Calculated properties

Crystal & System & Method & Remark & Result \\
\hline
SiCl4 adsorbed on Si-terminated Mo3Si(110) precovered with 3.7 N(CH3)2 per nm² & 1.35 nm² cell & rev-vdW-DF2 & the search may have missed a lower arrangement of the layer & intramolecular Cl–Si bond length of the adsorbed species 2.04 angstrom \\
SiH$_{2}$Cl$_{2}$ adsorbed on a PtSi(011) slab (axes b < a < c), Si-terminated and precovered with 15.8 Si per nm² & cell cross-section 1.58 nm^2 & rev-vdW-DF2 & the search may have missed a lower arrangement of the layer & intramolecular Cl–Si bond length of the adsorbed species 2.06 angstrom; longest Si-H bond length in the adsorbate 1.49 angstrom \\